Calculated properties

Calculations on a surface O atom (bonded to 4 Hf; 2.8 Å below the surface's top heavy atom; one of 6 alike) of hydroxylated (-111) surface of monoclinic HfO2 with 2.3 terminal and 2.3 bridging OH groups per nm² with r2SCAN ΔSCF on r2SCAN+rVV10 geometries (remark: its lab check passed, but had no case like this) yield a binding energy E_b of the oxygen 1s level with respect to the vacuum level on a scale anchored to one measured peak of 535.51 eV, an O 1s core-level shift with respect to the substrate line of 0.31 eV, an initial-state contribution to the substrate-referenced oxygen 1s binding-energy shift of 0.17 eV and a screening component of the substrate-referenced oxygen 1s binding-energy shift of 0.14 eV. Calculations on a surface O atom (bonded to Si, and to Si of the adsorbate; 0.4 Å below the adsorbate-free surface's top heavy atom) beside the adsorbed product of the step O-H* + SiH2(NEt2)2 → O-SiH2(NEt2)* + HNEt2 on SiO2 (amorphous, 4.1 surface OH per nm²) (adsorbate coverage of 0.69 per nm²) with r2SCAN ΔSCF on r2SCAN+rVV10 geometries (remark: its lab check passed, but had no case like this; one small patch, and a learned potential made the glass; the surface is metastable, as it has a lower form; the product may have lower forms) yield an O 1s binding energy (referenced to the vacuum level of the adsorbate-free surface, calibrated to one measured line) of 538.13 eV, an O 1s core-level shift with respect to the substrate line of -0.08 eV, an initial-state contribution to the substrate-referenced oxygen 1s binding-energy shift of -0.11 eV and a screening component of the substrate-referenced oxygen 1s binding-energy shift of 0.03 eV. Calculations on a surface O atom (bonded to H and 2 Al; donating an H bond to O; 2.5 Å below the adsorbate-free surface's top heavy atom) beside intact adsorbed SiF4 on Al2O3 (amorphous, 7.2 surface OH per nm²) (adsorbate coverage of 0.90 per nm²) with PBEsol ΔSCF on r2SCAN+rVV10 geometries (remark: its lab check passed, but had no case like this; one small patch, and a learned potential made the glass; the surface is metastable, as it has a lower form; a bond of the surface opens) yield an O 1s binding energy (referenced to the vacuum level of the adsorbate-free surface, calibrated to one measured line) of 538.09 eV and an O 1s core-level shift with respect to the substrate line of 2.05 eV. Calculations on a surface O atom (bonded to Ga, and to Zn of the adsorbate; 0.7 Å above the adsorbate-free surface's top heavy atom) beside the adsorbed product of the step O-H* + O-ZnEt* → (O)2Zn* + C2H6 (earlier: ZnEt2 binds at O-H and loses Et as C2H6) on InGaZnO4 (amorphous, 6.9 surface OH per nm²) (adsorbate coverage of 0.86 per nm²) with HSE06 ΔSCF on r2SCAN+rVV10 geometries (remark: its lab check passed, but had no case like this; one small patch, and a learned potential made the glass; the surface is metastable, as it has a lower form; the product may have lower forms) yield an O 1s binding energy (referenced to the vacuum level of the adsorbate-free surface, calibrated to one measured line) of 534.73 eV and an O 1s core-level shift with respect to the substrate line of 0.19 eV.